Simulation summary

r²SCAN with spin–orbit coupling predicts that Al₃(PO₄)₂F₃·7H₂O (P-1) has a SOC-induced valence-band spin splitting of 0.00 meV, a spin-splitting coefficient α_VB of 0.00 eV Å, a spin splitting Δ_CB of 0.00 meV and a conduction-band spin-splitting coefficient α of 0.00 eV Å.
r²SCAN with spin–orbit coupling predicts that RbKZrF₆ (P-31c) has a SOC-induced valence-band spin splitting of 0.00 meV, a spin-splitting coefficient α_VB of 0.00 eV Å, a spin splitting Δ_CB of 0.00 meV and a conduction-band spin-splitting coefficient α of 0.00 eV Å.
r²SCAN with spin–orbit coupling predicts that CaCrO4 (Cmcm) has a SOC-induced valence-band spin splitting of 0.00 meV, a spin-splitting coefficient α_VB of 0.00 eV Å, a spin splitting Δ_CB of 0.00 meV and a conduction-band spin-splitting coefficient α of 0.00 eV Å.
r²SCAN with spin–orbit coupling predicts that RbSrSbCl6 (P312) has a SOC-induced valence-band spin splitting of 0.00 meV and a spin splitting Δ_CB of 220 meV.
r²SCAN with spin–orbit coupling predicts that Ba5Zn2(BO3)4F2 (C2/c) has a SOC-induced valence-band spin splitting of 0.00 meV, a spin-splitting coefficient α_VB of 0.00 eV Å, a spin splitting Δ_CB of 0.00 meV and a conduction-band spin-splitting coefficient α of 0.00 eV Å.
r²SCAN with spin–orbit coupling gives C₈H₄Br₃N (P2₁/c) a SOC-induced valence-band spin splitting of 0.00 meV, a spin-splitting coefficient α_VB of 0.00 eV Å, a spin splitting Δ_CB of 0.00 meV and a conduction-band spin-splitting coefficient α of 0.00 eV Å.
r²SCAN with spin–orbit coupling gives SbF₅ (I4/m) a SOC-induced valence-band spin splitting of 0.00 meV, a spin-splitting coefficient α_VB of 0.00 eV Å, a spin splitting Δ_CB of 0.00 meV and a conduction-band spin-splitting coefficient α of 0.00 eV Å.
r²SCAN with spin–orbit coupling predicts that Th(TeO₃)₂ (P2₁/c) has a SOC-induced valence-band spin splitting of 0.00 meV, a spin-splitting coefficient α_VB of 0.00 eV Å, a spin splitting Δ_CB of 0.00 meV and a conduction-band spin-splitting coefficient α of 0.00 eV Å.
r²SCAN with spin–orbit coupling predicts that C₁₀H₁₄AgNO₆S (P2₁) has a SOC-induced valence-band spin splitting of 0.00 meV and a spin splitting Δ_CB of 0.00 meV.
r²SCAN with spin–orbit coupling predicts that Bi6Ti3WO18 (P1) has a SOC-induced valence-band spin splitting of 11 meV, a spin splitting Δ_CB of 42 meV and a conduction-band spin-splitting coefficient α of 0.34 eV Å.
r²SCAN with spin–orbit coupling predicts that SrTi(PO₄)₂ (C2/c) has a SOC-induced valence-band spin splitting of 0.00 meV, a spin-splitting coefficient α_VB of 0.00 eV Å, a spin splitting Δ_CB of 0.00 meV and a conduction-band spin-splitting coefficient α of 0.00 eV Å.
r²SCAN with spin–orbit coupling predicts that C₈H₉NO₂ (P2₁/c) has a SOC-induced valence-band spin splitting of 0.00 meV, a spin-splitting coefficient α_VB of 0.00 eV Å, a spin splitting Δ_CB of 0.00 meV and a conduction-band spin-splitting coefficient α of 0.00 eV Å.